DFT results

Calculations on MoO$_{3}$ in Pna2$_{1}$ (sheared by +0.75% between the [001] and [010] axes) with LDA yield a m$_{e}$* of 0.47 m0.
Calculations on a sheet of TiSSe with PBE yield an average nearest-neighbor distance ⟨d$_{NN}$⟩ of 2.461 Å, a geometric thickness (center to center of the outermost atoms) of 3.154 Å, a lattice parameter a of 3.474 Å, a unit-cell parameter b of 6.021 Å and an average nearest-neighbor distance at the 6-coordinate Ti site of 2.497 Å.
Calculations on RbHoFeF6 in Imma with PBE+U yield a volume of 19.7 A^3/atom.
Calculations on Al$_{4}$MgO$_{8}$Zn in Cm ((001)-plane biaxial strain: -1.5%) with r2SCAN yield a longest Al bond length in the first coordination shell of 2.038 Å and a lattice strain Δd/d$_{0}$ of the (001) planes of 1.604 %.
Calculations on ordered W$_{0.5}$Mo$_{0.5}$Se$_{2}$ in P-6m2 ((0001)-plane biaxial strain: +1%) with r2SCAN+D3(BJ) yield a lattice parameter a of 3.335 Å, a lattice parameter c of 12.98 Å, a ρ of 7.911 g/cm^3, an average nearest-neighbor distance ⟨d$_{NN}$⟩ of 2.536 Å, a minimum distance from W to its nearest neighbors of 2.538 Å and a longest W bond length in the first coordination shell of 2.538 Å.
With HSE06, we obtain for AsGaInP in Pmm2 a calculated band-gap energy of 1.16 eV.
With PBEsol, we obtain for B2 CoAl in Pm-3m a density of states N(E) averaged over approximately E$_{F}$ ± 0.2 eV of 0.417 states/eV per atom and a mean magnitude of the group velocity on the Fermi surface of 3.270 10⁵ m/s.
With EAM (force field), we obtain for Mo6CoAg in Pm-3 (-0.8% biaxial strain in the (001) plane) a strain energy of 2.953 meV atom⁻¹ and a mean in-plane stress σ$_{∥}$ (positive = tensile) of -3.716 GPa.